crystal	case	method	remark	⁶⁷Zn quadrupole coupling constant (C_Q) [MHz]	quadrupolar asymmetry parameter η$_Q$
low-density non-crystalline InGaZnO$_4$ (mass density 5.24 g/cm³)	Zn atom (neighbours O at 1.89, 1.93, 2.16 and 2.24 Å; nearest metal Ga at 2.70 Å; 2.95 Å from the defect) at an O vacancy (charge +2; the missing O was bonded to 1 In, 1 Ga and 1 Zn; nearest metals In at 2.5 Å, Zn at 2.7 Å, Ga at 2.8 Å, Zn at 3.0 Å and In at 3.1 Å)	HSE06 on r2SCAN geometries	such values missed their lab check; a learned potential made the glass	-36.5	0.73